Simulation summary

| crystal | symmetry | method | result |
|---|---|---|---|
| Ti8C2N3 | C2/m | r²SCAN | elongation of the Wulff shape 1.03; flatness of the Wulff construction 1.052; proportion of the equilibrium particle surface occupied by the dominant facet type 59 %; average surface energy of the equilibrium crystal shape 1.99 J/m^2; formation energy of a 5 nm nanoparticle -1.112 eV atom⁻¹; degree of sphericity of the equilibrium crystal habit 0.83 |
| ZrSn2Se4 | Pbam | HSE06 | calculated E$_{gap}$ 1.01 eV |